DFT results

| Formula | Symmetry | Case | Method | Result |
|---|---|---|---|---|
| LiAlVO$_3$ | C2 | - | DFT (r2SCAN) | calculated energy gap 2.34 eV |
| BC$_2$N | Pm | orbitals: B C N | r2SCAN+rVV10 | N p-orbital character of the VBM in the freestanding monolayer 0.0 %; monolayer CBM B(s) fraction 0.0 %; proportion of boron p states at the bottom of the conduction band of a free-standing single layer 0.0 %; monolayer CBM C(s) fraction 0.0 %; proportion of carbon p states at the bottom of the conduction band of a free-standing single layer 69 %; monolayer CBM N(s) fraction 0.0 % |
| NaCuPt$_2$O$_6$ | Cmmm | - | DFT (r2SCAN) | mean atomic volume 11.2 Å^3/atom |
| NbNi$_4$Be$_2$Si$_2$ | I4/mmm | - | DFT (r2SCAN) | dissimilarity of the filled nickel d states to those of palladium 0.37 eV |